At the MACE-MPA-0 (machine-learned potential) level, Ge$_{2}$SbPTe$_{6}$ (space group Pm) (remark: doubtful: it includes the strain energy of another functional's geometry) shows an energy relative to the composition-weighted average of GeSbTe$_{3}$ and GePTe$_{3}$ in their P21/m forms of 16.57 meV/atom.